When gaseous SiH2(vinyl) (name: dihydrido(vinyl)silicon) is calculated with binary-encounter-Bethe (BEB) theory on G0W0 levels//ωB97X-D3(BJ) (remark: not checked against measurements), the electron-impact ionization rate coefficient (Maxwellian electrons, kT = 2 eV) is 4.6e-16 m³/s, the electron-impact ionization rate coefficient (Maxwellian electrons, kT = 3 eV) is 3e-15 m³/s, the electron-impact ionization rate coefficient (Maxwellian electrons, kT = 5 eV) is 1.7e-14 m³/s and the electron-impact ionization rate coefficient (Maxwellian electrons, kT = 10 eV) is 7.7e-14 m³/s. We ran binary-encounter-Bethe (BEB) theory on G0W0 levels//ωB97X-D3(BJ) on gaseous BaCl2 (name: barium dichloride) (remark: not checked against measurements; too low, as an outer core shell is left out) and found that its electron-impact ionization rate coefficient (Maxwellian electrons, kT = 2 eV) is 6.4e-16 m³/s, its electron-impact ionization rate coefficient (Maxwellian electrons, kT = 3 eV) is 4.8e-15 m³/s, its electron-impact ionization rate coefficient (Maxwellian electrons, kT = 5 eV) is 2.7e-14 m³/s and its electron-impact ionization rate coefficient (Maxwellian electrons, kT = 10 eV) is 1.1e-13 m³/s. We ran binary-encounter-Bethe (BEB) theory on G0W0 levels//ωB97X-D3(BJ) on gaseous CF3 (name: trifluoromethyl radical) (remark: not checked against measurements) and found that its electron-impact ionization rate coefficient (Maxwellian electrons, kT = 2 eV) is 1.9e-17 m³/s, its electron-impact ionization rate coefficient (Maxwellian electrons, kT = 3 eV) is 2.3e-16 m³/s, its electron-impact ionization rate coefficient (Maxwellian electrons, kT = 5 eV) is 2.4e-15 m³/s and its electron-impact ionization rate coefficient (Maxwellian electrons, kT = 10 eV) is 1.9e-14 m³/s. When gaseous GaMe(NEt2) (name: (diethylamido)(methyl)gallium) is calculated with binary-encounter-Bethe (BEB) theory on G0W0 levels//ωB97X-D3(BJ) (remark: not checked against measurements), the electron-impact ionization rate coefficient (Maxwellian electrons, kT = 2 eV) is 9.6e-16 m³/s, the electron-impact ionization rate coefficient (Maxwellian electrons, kT = 3 eV) is 5.9e-15 m³/s, the electron-impact ionization rate coefficient (Maxwellian electrons, kT = 5 eV) is 3.2e-14 m³/s and the electron-impact ionization rate coefficient (Maxwellian electrons, kT = 10 eV) is 1.6e-13 m³/s. When gaseous GaCl2(OMe) (name: dichloro(methoxo)gallium) is calculated with binary-encounter-Bethe (BEB) theory on G0W0 levels//ωB97X-D3(BJ) (remark: not checked against measurements), the electron-impact ionization rate coefficient (Maxwellian electrons, kT = 2 eV) is 2e-16 m³/s, the electron-impact ionization rate coefficient (Maxwellian electrons, kT = 3 eV) is 2.1e-15 m³/s, the electron-impact ionization rate coefficient (Maxwellian electrons, kT = 5 eV) is 1.6e-14 m³/s and the electron-impact ionization rate coefficient (Maxwellian electrons, kT = 10 eV) is 8.9e-14 m³/s. We ran binary-encounter-Bethe (BEB) theory on G0W0 levels//ωB97X-D3(BJ) on gaseous CuCp(PMe3) (name: (cyclopentadienyl)(trimethylphosphine)copper) (remark: not checked against measurements) and found that its electron-impact ionization rate coefficient (Maxwellian electrons, kT = 2 eV) is 1.5e-15 m³/s, its electron-impact ionization rate coefficient (Maxwellian electrons, kT = 3 eV) is 8.6e-15 m³/s, its electron-impact ionization rate coefficient (Maxwellian electrons, kT = 5 eV) is 4.5e-14 m³/s and its electron-impact ionization rate coefficient (Maxwellian electrons, kT = 10 eV) is 2.1e-13 m³/s. We ran binary-encounter-Bethe (BEB) theory on G0W0 levels//ωB97X-D3(BJ) on gaseous CrO2H2 (name: dihydridodioxochromium) (remark: not checked against measurements) and found that its electron-impact ionization rate coefficient (Maxwellian electrons, kT = 2 eV) is 6.4e-17 m³/s, its electron-impact ionization rate coefficient (Maxwellian electrons, kT = 3 eV) is 7.7e-16 m³/s, its electron-impact ionization rate coefficient (Maxwellian electrons, kT = 5 eV) is 6.6e-15 m³/s and its electron-impact ionization rate coefficient (Maxwellian electrons, kT = 10 eV) is 4.1e-14 m³/s. We ran binary-encounter-Bethe (BEB) theory on Hartree-Fock orbitals with an ωB97M-V threshold on gaseous Ta(OEt)5 (name: pentaethoxotantalum) (remark: not checked against measurements) and found that its electron-impact ionization rate coefficient (Maxwellian electrons, kT = 2 eV) is 5.9e-16 m³/s. We ran binary-encounter-Bethe (BEB) theory on G0W0 levels//ωB97X-D3(BJ) on gaseous TiCp(NMe2) (name: (cyclopentadienyl)(dimethylamido)titanium) (remark: not checked against measurements) and found that its electron-impact ionization rate coefficient (Maxwellian electrons, kT = 2 eV) is 1.9e-15 m³/s, its electron-impact ionization rate coefficient (Maxwellian electrons, kT = 3 eV) is 1e-14 m³/s, its electron-impact ionization rate coefficient (Maxwellian electrons, kT = 5 eV) is 4.8e-14 m³/s and its electron-impact ionization rate coefficient (Maxwellian electrons, kT = 10 eV) is 2.1e-13 m³/s. We ran binary-encounter-Bethe (BEB) theory on G0W0 levels//ωB97X-D3(BJ) on gaseous MoCp2Cl (name: chlorobis(cyclopentadienyl)molybdenum) (remark: not checked against measurements) and found that its electron-impact ionization rate coefficient (Maxwellian electrons, kT = 2 eV) is 2.6e-15 m³/s, its electron-impact ionization rate coefficient (Maxwellian electrons, kT = 3 eV) is 1.4e-14 m³/s, its electron-impact ionization rate coefficient (Maxwellian electrons, kT = 5 eV) is 6.7e-14 m³/s and its electron-impact ionization rate coefficient (Maxwellian electrons, kT = 10 eV) is 2.8e-13 m³/s. We ran binary-encounter-Bethe (BEB) theory on G0W0 levels//ωB97X-D3(BJ) on gaseous Si(nPr)F3 (name: trifluoro(propyl)silane) (remark: not checked against measurements) and found that its electron-impact ionization rate coefficient (Maxwellian electrons, kT = 2 eV) is 9.2e-17 m³/s, its electron-impact ionization rate coefficient (Maxwellian electrons, kT = 3 eV) is 1.2e-15 m³/s, its electron-impact ionization rate coefficient (Maxwellian electrons, kT = 5 eV) is 1.1e-14 m³/s and its electron-impact ionization rate coefficient (Maxwellian electrons, kT = 10 eV) is 7.3e-14 m³/s. We ran binary-encounter-Bethe (BEB) theory on G0W0 levels//ωB97X-D3(BJ) on gaseous SCl2 (name: sulfur dichloride) (remark: not checked against measurements) and found that its electron-impact ionization rate coefficient (Maxwellian electrons, kT = 2 eV) is 2.7e-16 m³/s, its electron-impact ionization rate coefficient (Maxwellian electrons, kT = 3 eV) is 2.2e-15 m³/s, its electron-impact ionization rate coefficient (Maxwellian electrons, kT = 5 eV) is 1.5e-14 m³/s and its electron-impact ionization rate coefficient (Maxwellian electrons, kT = 10 eV) is 7.6e-14 m³/s. When gaseous MoCl2(CO)2 (name: dicarbonyldichloromolybdenum) is calculated with binary-encounter-Bethe (BEB) theory on G0W0 levels//ωB97X-D3(BJ) (remark: not checked against measurements), the electron-impact ionization rate coefficient (Maxwellian electrons, kT = 2 eV) is 5.1e-16 m³/s, the electron-impact ionization rate coefficient (Maxwellian electrons, kT = 3 eV) is 3.9e-15 m³/s, the electron-impact ionization rate coefficient (Maxwellian electrons, kT = 5 eV) is 2.5e-14 m³/s and the electron-impact ionization rate coefficient (Maxwellian electrons, kT = 10 eV) is 1.2e-13 m³/s. We ran binary-encounter-Bethe (BEB) theory on G0W0 levels//ωB97X-D3(BJ) on gaseous cyclohexene (remark: not checked against measurements) and found that its electron-impact ionization rate coefficient (Maxwellian electrons, kT = 2 eV) is 3.8e-16 m³/s, its electron-impact ionization rate coefficient (Maxwellian electrons, kT = 3 eV) is 3.1e-15 m³/s, its electron-impact ionization rate coefficient (Maxwellian electrons, kT = 5 eV) is 2.1e-14 m³/s and its electron-impact ionization rate coefficient (Maxwellian electrons, kT = 10 eV) is 1.1e-13 m³/s. When gaseous Ni(CO)2(OH2) (name: aquadicarbonylnickel) is calculated with binary-encounter-Bethe (BEB) theory on G0W0 levels//ωB97X-D3(BJ) (remark: not checked against measurements), the electron-impact ionization rate coefficient (Maxwellian electrons, kT = 2 eV) is 7.8e-16 m³/s, the electron-impact ionization rate coefficient (Maxwellian electrons, kT = 3 eV) is 4e-15 m³/s, the electron-impact ionization rate coefficient (Maxwellian electrons, kT = 5 eV) is 1.9e-14 m³/s and the electron-impact ionization rate coefficient (Maxwellian electrons, kT = 10 eV) is 8.9e-14 m³/s. When gaseous VCp(OH) (name: (cyclopentadienyl)(hydroxo)vanadium) is calculated with binary-encounter-Bethe (BEB) theory on G0W0 levels//ωB97X-D3(BJ) (remark: not checked against measurements), the electron-impact ionization rate coefficient (Maxwellian electrons, kT = 2 eV) is 9.4e-16 m³/s, the electron-impact ionization rate coefficient (Maxwellian electrons, kT = 3 eV) is 5.7e-15 m³/s, the electron-impact ionization rate coefficient (Maxwellian electrons, kT = 5 eV) is 3e-14 m³/s and the electron-impact ionization rate coefficient (Maxwellian electrons, kT = 10 eV) is 1.4e-13 m³/s. When gaseous Si(NEtMe)(OMe)2 (name: (ethylmethylamido)dimethoxosilicon) is calculated with binary-encounter-Bethe (BEB) theory on G0W0 levels//ωB97X-D3(BJ) (remark: not checked against measurements), the electron-impact ionization rate coefficient (Maxwellian electrons, kT = 2 eV) is 7.4e-16 m³/s, the electron-impact ionization rate coefficient (Maxwellian electrons, kT = 3 eV) is 5.1e-15 m³/s, the electron-impact ionization rate coefficient (Maxwellian electrons, kT = 5 eV) is 3.1e-14 m³/s and the electron-impact ionization rate coefficient (Maxwellian electrons, kT = 10 eV) is 1.6e-13 m³/s. We ran binary-encounter-Bethe (BEB) theory on G0W0 levels//ωB97X-D3(BJ) on gaseous FeCl2 (name: iron dichloride) (remark: not checked against measurements) and found that its electron-impact ionization rate coefficient (Maxwellian electrons, kT = 2 eV) is 1.8e-16 m³/s, its electron-impact ionization rate coefficient (Maxwellian electrons, kT = 3 eV) is 1.8e-15 m³/s, its electron-impact ionization rate coefficient (Maxwellian electrons, kT = 5 eV) is 1.3e-14 m³/s and its electron-impact ionization rate coefficient (Maxwellian electrons, kT = 10 eV) is 7.1e-14 m³/s. When gaseous HfCl3(NHMe) (name: trichloro(methylamido)hafnium) is calculated with binary-encounter-Bethe (BEB) theory on G0W0 levels//ωB97X-D3(BJ) (remark: not checked against measurements), the electron-impact ionization rate coefficient (Maxwellian electrons, kT = 2 eV) is 3.7e-16 m³/s, the electron-impact ionization rate coefficient (Maxwellian electrons, kT = 3 eV) is 3.6e-15 m³/s, the electron-impact ionization rate coefficient (Maxwellian electrons, kT = 5 eV) is 2.6e-14 m³/s and the electron-impact ionization rate coefficient (Maxwellian electrons, kT = 10 eV) is 1.4e-13 m³/s. We ran binary-encounter-Bethe (BEB) theory on G0W0 levels//ωB97X-D3(BJ) on gaseous B(SH)3 (name: tris(sulfanyl)borane) (remark: not checked against measurements) and found that its electron-impact ionization rate coefficient (Maxwellian electrons, kT = 2 eV) is 4.6e-16 m³/s, its electron-impact ionization rate coefficient (Maxwellian electrons, kT = 3 eV) is 3.7e-15 m³/s, its electron-impact ionization rate coefficient (Maxwellian electrons, kT = 5 eV) is 2.3e-14 m³/s and its electron-impact ionization rate coefficient (Maxwellian electrons, kT = 10 eV) is 1.1e-13 m³/s. When gaseous Ga(CF3)2 (name: bis(trifluoromethyl)gallium) is calculated with binary-encounter-Bethe (BEB) theory on G0W0 levels//ωB97X-D3(BJ) (remark: not checked against measurements), the electron-impact ionization rate coefficient (Maxwellian electrons, kT = 2 eV) is 1.3e-16 m³/s, the electron-impact ionization rate coefficient (Maxwellian electrons, kT = 3 eV) is 1.1e-15 m³/s, the electron-impact ionization rate coefficient (Maxwellian electrons, kT = 5 eV) is 8.9e-15 m³/s and the electron-impact ionization rate coefficient (Maxwellian electrons, kT = 10 eV) is 5.9e-14 m³/s. When gaseous SnH3(NCO) (name: trihydrido(isocyanato)tin) is calculated with binary-encounter-Bethe (BEB) theory on G0W0 levels//ωB97X-D3(BJ) (remark: not checked against measurements), the electron-impact ionization rate coefficient (Maxwellian electrons, kT = 2 eV) is 1.6e-16 m³/s, the electron-impact ionization rate coefficient (Maxwellian electrons, kT = 3 eV) is 1.5e-15 m³/s, the electron-impact ionization rate coefficient (Maxwellian electrons, kT = 5 eV) is 1.1e-14 m³/s and the electron-impact ionization rate coefficient (Maxwellian electrons, kT = 10 eV) is 6.4e-14 m³/s. We ran binary-encounter-Bethe (BEB) theory on G0W0 levels//ωB97X-D3(BJ) on gaseous OsMe4 (name: tetramethylosmium) (remark: not checked against measurements) and found that its electron-impact ionization rate coefficient (Maxwellian electrons, kT = 2 eV) is 1.4e-15 m³/s, its electron-impact ionization rate coefficient (Maxwellian electrons, kT = 3 eV) is 8e-15 m³/s, its electron-impact ionization rate coefficient (Maxwellian electrons, kT = 5 eV) is 4e-14 m³/s and its electron-impact ionization rate coefficient (Maxwellian electrons, kT = 10 eV) is 1.8e-13 m³/s. When gaseous TaF5(C2H4) (name: (ethylene)pentafluorotantalum) is calculated with binary-encounter-Bethe (BEB) theory on G0W0 levels//ωB97X-D3(BJ) (remark: not checked against measurements), the electron-impact ionization rate coefficient (Maxwellian electrons, kT = 2 eV) is 6.3e-17 m³/s, the electron-impact ionization rate coefficient (Maxwellian electrons, kT = 3 eV) is 9.1e-16 m³/s, the electron-impact ionization rate coefficient (Maxwellian electrons, kT = 5 eV) is 9.3e-15 m³/s and the electron-impact ionization rate coefficient (Maxwellian electrons, kT = 10 eV) is 6.8e-14 m³/s.